First-principles data

At the MACE-MPA-0 (machine-learned potential) level, BaSrGe2O6 [P4/mmm] (remark: without LO-TO splitting) shows a top zone-centre optical mode of 617 cm⁻¹.
According to PBEsol, a 2D form of GaSbSe2Te (+1.5% in-plane biaxial strain) (remark: without LO-TO splitting) has a top zone-centre optical mode of 214 cm⁻¹.
According to rev-vdW-DF2, GaIn3Sb4 (gallium indium antimonide) [Amm2] (remark: without LO-TO splitting) has a top zone-centre optical mode of 248 cm⁻¹.
According to PET-OMAD-S+D3(BJ) (machine-learned potential), NaBiSSe [I41md] (remark: without LO-TO splitting) has a top zone-centre optical mode of 228 cm⁻¹.